| compound | space group | case | functional | remark | result |
|---|---|---|---|---|---|
| Nb$_2$Ba$_4$O$_9$ | #176 | substitutional potassium on the barium site (KBa) (site 3 of 3), 1 in 8 | PBE | - | net spin magnetisation per cell 1 μ_B; largest local spin magnetic moment μ$_{spin}$ 0.122 μ_B |
| PTO | #35 | substitutional chlorine on the oxygen site (ClO) (2-fold site), under -2.4% of biaxial strain in the (110) plane, 1 in 24 | LDA | doubtful | net spin magnetisation per cell 0.100 μ_B; largest local spin magnetic moment μ$_{spin}$ 0.016 μ_B |
| GaIn$_2$LuO$_6$ | #146 | neutral vacant gallium site (VGa), 40-atom cell | PBE+D4 | - | net spin magnetisation per cell 2.999 μ_B; largest local spin magnetic moment μ$_{spin}$ 0.325 μ_B |
| ordered InSe$_{0.5}$S$_{0.5}$ | #187 | substitutional cadmium on the indium site (CdIn) (next to 1 In and 3 Se), 1 in 16 | r2SCAN+D3(BJ) | doubtful: the moment doesn't fit the electron count, so bands are partly filled on this k-mesh | net spin magnetisation per cell 0.556 μ_B; largest local spin magnetic moment μ$_{spin}$ 0.034 μ_B |
| Al$_3$BN$_4$ | #111 | neutral interstitial lithium ($\mathrm{Li_{i}}$), under +2.4% of biaxial strain in the (001) plane, 32-atom cell | PBE | - | net spin magnetisation per cell 0.990 μ_B; largest local spin magnetic moment μ$_{spin}$ 0.094 μ_B |
| Sc3In2N5 | C2/m | Cd substituting for In, 12.5% Cd | PBE | doubtful | net spin magnetisation per cell 0.175 μ_B; largest local spin magnetic moment μ$_{spin}$ 0.018 μ_B |
| AlCs$_3$O$_3$ | #14 | substitutional phosphorus on the oxygen site (PO) (site 2 of 3), 1 in 12 | r2SCAN | - | net spin magnetisation per cell 1 μ_B; largest local spin magnetic moment μ$_{spin}$ 0.336 μ_B |
| wurtzite AlN | P63mc | O substituting for N, 25% O | PBEsol | doubtful: the moment doesn't fit the electron count, so bands are partly filled on this k-mesh | net spin magnetisation per cell 0.531 μ_B; largest local spin magnetic moment μ$_{spin}$ 0.067 μ_B |
| Al$_2$Ga$_3$InN$_6$ | #156 | substitutional carbon on the nitrogen site (CN) (site 5 of 6), 1 in 18 | PBE | doubtful: the moment doesn't fit the electron count, so bands are partly filled on this k-mesh | net spin magnetisation per cell 0.750 μ_B; largest local spin magnetic moment μ$_{spin}$ 0.194 μ_B |
| Rb3Cr2Cl9 | P63/mmc | Br substituting for Cl (4-fold site), 1 in 18 | LDA | - | net spin magnetisation per cell 12 μ_B; largest local spin magnetic moment μ$_{spin}$ 3.018 μ_B |
| GeSi$_2$N$_4$ | #9 | substitutional carbon on the nitrogen site (CN) (site 4 of 4), 1 in 16 | PBE | - | net spin magnetisation per cell 1 μ_B; largest local spin magnetic moment μ$_{spin}$ 0.340 μ_B |
| Al$_2$Ga$_2$SiO$_8$ | #8 | substitutional mercury on the aluminum site (HgAl) (6-fold site), 1 in 4 | LAK | doubtful: the moment doesn't fit the electron count, so bands are partly filled on this k-mesh | net spin magnetisation per cell 0.500 μ_B; largest local spin magnetic moment μ$_{spin}$ 0.112 μ_B |
| SnSi5C6 | P3m1 | neutral Si vacancy (site 3 of 5), 48-atom cell | PBEsol | - | net spin magnetisation per cell 0.085 μ_B; largest local spin magnetic moment μ$_{spin}$ 0.083 μ_B |
| PbSiAs$_2$ | #160 | substitutional indium on the silicon site (InSi), under -1.5% of biaxial strain in the (0001) plane (on the ordered crystal's own axes), 1 in 7 | LDA | doubtful | net spin magnetisation per cell 0.000 μ_B; largest local spin magnetic moment μ$_{spin}$ 0.000 μ_B |
| Pb2SnO4 | P42/mbc | Bi substituting for Sn, 1 in 4 | r2SCAN | doubtful | net spin magnetisation per cell 0.999 μ_B |
| rock salt lead(II) sulfide | - | neutral sulfur-on-lead antisite (SPb), 32-atom cell | PBE | - | net spin magnetisation per cell 2 μ_B; largest local spin magnetic moment μ$_{spin}$ 0.419 μ_B |